{"formula": "VGe2", "sg": "No. 139", "xc": "PET-OMAD-S (machine-learned potential)", "formation energy from the elements [eV per atom]": -0.21}
{"formula": "MoNbS4", "sg": "No. 160", "xc": "PET-MAD-S 1.6 (machine-learned potential)", "remark": "doubtful: it includes the strain energy of another functional's geometry", "formation energy from the elements [eV per atom]": -1.10}
{"formula": "NiPtMoV", "sg": "No. 47", "xc": "DFT-PBEsol", "formation energy from the elements [eV per atom]": -0.30}
{"formula": "Mg4Pt3In", "sg": "P4/mmm", "xc": "DFT-PBEsol", "formation energy from the elements [eV per atom]": -0.64}
{"formula": "BiPd6Ca", "sg": "No. 65", "xc": "DFT-r2SCAN", "remark": "doubtful: it includes the strain energy of another functional's geometry", "formation energy from the elements [eV per atom]": -0.41}
{"formula": "Rb2O8IBr", "sg": "I-4m2", "xc": "DFT (LDA)", "remark": "doubtful: it includes the strain energy of another functional's geometry", "formation energy from the elements [eV per atom]": -0.66}
{"formula": "CrWZrC", "sg": "No. 187", "xc": "DFT-PBEsol", "formation energy from the elements [eV per atom]": 0.02}
{"formula": "Pb7Se3Te4", "sg": "No. 160", "xc": "vdW-DF-C09", "remark": "doubtful: it includes the strain energy of another functional's geometry", "formation energy from the elements [eV per atom]": -0.49}